| Formula | Space group | Functional | Remark | E_mix (ref. Cu2CdSiS2Te2 and Cu2CdSiSe2Te2, both C2) [meV/atom] |
|---|---|---|---|---|
| Cu2CdSiSeSTe2 | P1 | rev-vdW-DF2 | doubtful: it includes the strain energy of another functional's geometry | 0.329 |